Computed values

gaseous Ru(NH2)(hfac)(CO)2⁺, doublet, cation of: amidodicarbonyl(hexafluoroacetylacetonato)ruthenium / ωB97X-D3(BJ) / Hirshfeld spin population on the NH2 ligand 0.64 / Hirshfeld spin population on the hexafluoroacetylacetonato ligand 0.06 / min. Hirshfeld spin pop., single carbonyl ligand -0.01 / maximum Hirshfeld spin population on a single CO ligand 0.01